Simulation summary

According to DFT (PBEsol), a single SnSe sheet adopting the SnS crystal structure (at -2% biaxial strain, in a form that is relaxed from a start with the two planes slid opposite ways, and the metals close together between the chalcogens, on the polar form's lattice) (remark: not checked against measurements; the gap closes, so it's sensitive to the k-mesh; it has no polar well) has an energy difference ΔE relative to the polar phase of 307.39 meV per 4-atom cell.